crystal & theory & remark & static relative permittivity \\
\hline
amorphous Al68Hf20Nb12 oxide & DFT-r2SCAN & a learned potential made the glass & 13.9 \\
a-SnInZnZrO$_{x}$ (Sn:In:Zn:Zr = 29:28:26:17) & DFT-r2SCAN & a learned potential made the glass & 15.9 \\
a-Hf-Si-O-N (cation ratio Hf:Si = 87:13, N/(N+O) = 0.07) & DFT-r2SCAN & a learned potential made the glass & 18.1 \\
a-Al$_{0.82}$Ti$_{0.18}$O$_{1.59}$ & DFT-r2SCAN & a learned potential made the glass & 11.2 \\